First-principles data

rev-vdW-DF2 gives inward diffusion of S at the Si-terminated (021) face of the C49 phase of TiSi$_{2}$ (axes a < c < b, 1.2 S atoms/nm², from its most stable site up to 2.37 Å deep to that 2.37 to 4.73 Å deep) (remark: not checked against measurements; the real surface would probably be partly covered by its own adatoms; a host atom moved far off its site; metastable, as a structure with a displaced host atom lies over 1 eV lower) an energy barrier for the entire pathway, neglecting zero-point vibrational energy of 2.84 eV, a ZPE correction to E$_{a}$ of 0 eV and a frequency prefactor evaluated at 300 °C of 4e+12 s⁻¹. RPBE predicts that diffusion of the pair of substitutional Cu and a vacancy on Ni sites along the (110) twin boundary in MnP-type NiSi (remark: not checked against measurements) has a segregation energy of the defect from the NiSi lattice interior (negative = trapped at the boundary) of -0.61 eV. HSE06 (partly with r2SCAN force constants) + T-matrix and Boltzmann transport gives Co on Zn's site in wurtzite ZnO (space group P63mc) (charge +1, 4 unpaired electrons, no free-carrier scattering, averaged over directions) (remark: the same calculation in r2SCAN missed its lab check on dopants that give free carriers; the defect's scattering is probably a little low; leaves out scattering by the defect's spin or reorientation; the change in the bonds probably reaches beyond the atoms calculated) a number density of defects degrading the 300 K lattice thermal conductivity by 10% of 1.1e+20 per cm³. r2SCAN+rVV10 + harmonic transition-state theory on rescaled r2SCAN geometries and vibrations gives I migration by the interstitial mechanism in Ni2Al3 (space group P-3m1) (at rest I takes a site of Al and pushes that atom out, in the fastest direction, along [001]) (remark: not checked against measurements; the lowest interstitial has a host atom off its site, which may take a high barrier to reach; in the undisturbed crystal it would dissolve less, bind to vacancies much more strongly and perhaps move faster; one saddle of the network is mostly a move of host atoms, with an assumed prefactor; most of the impurity would be trapped at vacancies, so a measured diffusivity would be lower; reaching this path from the most stable site may cost more) a log₁₀[D(100 °C)/(m² s⁻¹)] of -27.4, a log₁₀[D(400 °C)/(m² s⁻¹)] of -18.5, a log₁₀[D(800 °C)/(m² s⁻¹)] of -14.3, an apparent activation energy of the diffusion coefficient at 400 °C of 1.48 eV and a log₁₀[D₀/(m² s⁻¹)] at 400 °C of -7.3.